Simulation summary

With DFT-r2SCAN, we obtain for tetragonal Ca2Rh5ZnP2 (P4/mbm) a nearest-neighbour Rh–P distance of 2.33 Å, a nearest-neighbour Ca–P distance of 2.74 Å and a nearest-neighbour Rh–Zn distance of 2.74 Å.

With r²SCAN+rVV10, we obtain for C9H10N2OS (P21) a nearest-neighbour C–H distance of 1.08 Å, a nearest-neighbour C–N distance of 1.17 Å, a minimum C–C interatomic distance of 1.38 Å and a nearest-neighbour O–S distance of 1.46 Å.

With DFT-r2SCAN, we obtain for Ag3ScF7 (Cm) a nearest-neighbour Sc–F distance of 2.04 Å and a nearest-neighbour Ag–F distance of 2.24 Å.

With DFT-r2SCAN, we obtain for rhombohedral La3Pd8Cu (R3m) a minimum Pd–Pd interatomic distance of 2.70 Å, a nearest-neighbour Pd–Cu distance of 2.75 Å and a nearest-neighbour La–Pd distance of 2.98 Å.

With DFT-r2SCAN, we obtain for tetragonal VPd12Te3 (P4/mmm) a minimum Pd–Pd interatomic distance of 2.71 Å, a nearest-neighbour V–Pd distance of 2.71 Å and a nearest-neighbour Pd–Te distance of 2.79 Å.

With r²SCAN+rVV10, we obtain for orthorhombic BaGa2Te2Se2 (Cccm) a nearest-neighbour Ga–Se distance of 2.42 Å, a nearest-neighbour Ga–Te distance of 2.63 Å and a nearest-neighbour Ba–Se distance of 3.47 Å.

With r²SCAN+rVV10, we obtain for triclinic SrSn4Te6 (P1) a nearest-neighbour Sn–Te distance of 2.76 Å and a nearest-neighbour Sr–Te distance of 3.31 Å.

With DFT-r2SCAN, we obtain for monoclinic Ca3Au2Zn4 (C2/m) a minimum Zn–Zn interatomic distance of 2.51 Å, a nearest-neighbour Au–Zn distance of 2.60 Å, a nearest-neighbour Ca–Au distance of 3.15 Å and a nearest-neighbour Ca–Zn distance of 3.15 Å.

Calculations on triclinic Mn5Si4O14 (P-1) with r²SCAN+U yield a nearest-neighbour Si–O distance of 1.60 Å and a nearest-neighbour Mn–O distance of 1.87 Å.

Calculations on monoclinic AuTcBr6 (C2/m) with r²SCAN+rVV10 yield a nearest-neighbour Tc–Br distance of 2.47 Å and a nearest-neighbour Au–Br distance of 2.59 Å.

With r²SCAN+rVV10, we obtain for RbIrTe2 (R-3m) a nearest-neighbour Ir–Te distance of 2.70 Å and a nearest-neighbour Rb–Te distance of 3.57 Å.

Calculations on monoclinic C4H2N5O6Rb (Pc) with r²SCAN+rVV10 yield a nearest-neighbour O–H distance of 1.01 Å, a nearest-neighbour C–H distance of 1.08 Å, a nearest-neighbour C–O distance of 1.22 Å, a nearest-neighbour O–N distance of 1.24 Å, a nearest-neighbour C–N distance of 1.31 Å and a minimum N–N interatomic distance of 1.35 Å.

Calculations on triclinic AcPa9O20 (P-1) with DFT-r2SCAN yield a nearest-neighbour Pa–O distance of 2.30 Å and a nearest-neighbour Ac–O distance of 2.53 Å.

Calculations on tetragonal Pa3Pu2O9 (I-4m2) with DFT-r2SCAN yield a nearest-neighbour Pa–O distance of 2.26 Å and a nearest-neighbour Pu–O distance of 2.38 Å.

Calculations on tetragonal BaAg2BiAs (P4/nmm) with r²SCAN+rVV10 yield a nearest-neighbour Ag–As distance of 2.55 Å, a nearest-neighbour Ag–Bi distance of 2.98 Å and a nearest-neighbour Ba–Ag distance of 3.48 Å.

With r²SCAN+rVV10, we obtain for triclinic C6H17GeN3S3 (P-1) a nearest-neighbour N–H distance of 1.04 Å, a nearest-neighbour H–C distance of 1.09 Å, a nearest-neighbour N–C distance of 1.46 Å and a nearest-neighbour Ge–S distance of 2.17 Å.

Calculations on tetragonal Mn3Ge with DFT-r2SCAN yield a nearest-neighbour Mn–Ge distance of 2.62 Å and a minimum Mn–Mn interatomic distance of 2.62 Å.

Calculations on half-Heusler NbFeSb with DFT-r2SCAN yield a nearest-neighbour Fe–Sb distance of 2.57 Å and a nearest-neighbour Nb–Fe distance of 2.57 Å.

With DFT-r2SCAN, we obtain for B2 HfPt (Pm-3m) a nearest-neighbour Hf–Pt distance of 2.87 Å.

With DFT-r2SCAN, we obtain for rhombohedral MgRh2SnO6 (R3) a nearest-neighbour Mg–O distance of 2.03 Å, a nearest-neighbour Sn–O distance of 2.03 Å and a nearest-neighbour Rh–O distance of 2.06 Å.

With DFT-r2SCAN, we obtain for orthorhombic La4PdSn8 (Pmm2) a nearest-neighbour Pd–Sn distance of 2.62 Å, a minimum Sn–Sn interatomic distance of 2.90 Å and a nearest-neighbour La–Sn distance of 3.32 Å.

Calculations on RhPt3 (Cmmm) with DFT-r2SCAN yield a minimum Pt–Pt interatomic distance of 2.76 Å and a minimum Rh–Rh interatomic distance of 2.76 Å.

With r²SCAN+rVV10, we obtain for triclinic C13H14N4O3S (P-1) a nearest-neighbour H–N distance of 1.02 Å, a nearest-neighbour C–H distance of 1.08 Å, a nearest-neighbour C–O distance of 1.24 Å, a nearest-neighbour C–N distance of 1.32 Å, a minimum C–C interatomic distance of 1.38 Å and a nearest-neighbour O–S distance of 1.45 Å.

Calculations on rhombohedral ZnAlF6 (R-3) with DFT-r2SCAN yield a nearest-neighbour Al–F distance of 1.80 Å and a nearest-neighbour Zn–F distance of 1.95 Å.

With DFT-r2SCAN, we obtain for tetragonal CoPdAs (P4/nmm) a nearest-neighbour Co–As distance of 2.30 Å and a nearest-neighbour Pd–As distance of 2.45 Å.

Calculations on monoclinic Na2TlMoF6 (P21/c) with r²SCAN+U yield a nearest-neighbour Mo–F distance of 2.04 Å, a nearest-neighbour Na–F distance of 2.26 Å and a nearest-neighbour Tl–F distance of 2.53 Å.

Calculations on K3Sr2NpO6 (C2/m) with DFT-r2SCAN yield a nearest-neighbour Np–O distance of 2.17 Å, a nearest-neighbour Sr–O distance of 2.53 Å and a nearest-neighbour K–O distance of 2.72 Å.

Calculations on tetragonal Sc3Ru2In (P4/mmm) with DFT-r2SCAN yield a nearest-neighbour Sc–Ru distance of 2.72 Å and a nearest-neighbour Sc–In distance of 3.10 Å.

With r²SCAN+rVV10, we obtain for K3Ce2TiS6 (C2/m) a nearest-neighbour Ti–S distance of 2.54 Å, a nearest-neighbour Ce–S distance of 2.83 Å and a nearest-neighbour K–S distance of 3.11 Å.

Calculations on monoclinic Sr3Br5Cl (P2/m) with r²SCAN+rVV10 yield a nearest-neighbour Sr–Cl distance of 2.86 Å and a nearest-neighbour Sr–Br distance of 3.02 Å.

Calculations on triclinic Rb2Li2CoO4 (P-1) with r²SCAN+U yield a nearest-neighbour Co–O distance of 1.76 Å, a nearest-neighbour Li–O distance of 1.88 Å and a nearest-neighbour Rb–O distance of 2.79 Å.

Calculations on Ni4SnAs3 (Imm2) with DFT-r2SCAN yield a nearest-neighbour Ni–As distance of 2.35 Å and a nearest-neighbour Ni–Sn distance of 2.57 Å.